ZnPd<sub>2</sub>In in Fm-3m was studied in r2SCAN-L, where its enthalpy of formation equals -0.5 eV/atom.

V<sub>2</sub>Ni<sub>4</sub>AlGa<sub>5</sub> in I4/mmm was studied in PBEsol, where its enthalpy of formation equals -0.4 eV/atom.

SrZnCuGe<sub>2</sub> in I-4m2 was studied in optB88-vdW, where its electronic density of states near the Fermi level (within about 0.2 eV) equals 0.243 states/eV per atom.

ZnSbI in Cmcm was studied in r2SCAN+D3(BJ) (remark: without LO-TO splitting), where its highest-frequency Γ mode without LO–TO splitting equals 224 cm⁻¹.

Within r2SCAN, In<sub>3</sub>Ga<sub>3</sub>N<sub>2</sub>P<sub>2</sub>As<sub>2</sub> in P1 is found to have a cell volume per atom of 20 Å³/atom.

Within PBEsol, Fr4Na4Te3Se in I4mm (+3% uniaxial strain along [110], other dimensions held) is found to have a ΔE vs. the undeformed cell of 3.111 meV/atom and a tension-positive uniaxial stress of 0.839 GPa.

Within LDA, AlBN<sub>2</sub> in Cm (+1% biaxial strain in the (010) plane) is found to have a cell volume per atom of 9 Å³/atom.

TiNbGe2As2 in P4mm was studied in BEEF-vdW, where its cell volume per atom equals 17 Å³/atom.